Task: estimate the optB88-vdW//rev-vdW-DF2 result for SiCl<sub>2</sub>I<sub>2</sub>* dissociation to SiClI<sub>2</sub>* + Cl* over Si-terminated HfSi(210) (lattice constants b < c < a) (remark: the same calculation in rev-vdW-DF2 missed its lab check; a pose with a barely broken bond is lower; it probably has a faster way to split).
Answer: activation barrier from the adsorbed reactant 0.15 eV